First-principles data

PPtZr (P-6m2, #187)
functional: r2SCAN meta-GGA
absorptive part ε_2 of the interband dielectric function averaged from 800 to 2500 nm: 8.3

Ga2Sn2Y (Cmcm, #63)
functional: r2SCAN meta-GGA
CIELAB lightness: 88
CIELAB a* (+ red, − green): 1
CIELAB yellow-blue coordinate b*: -1
C* (CIELAB color): 2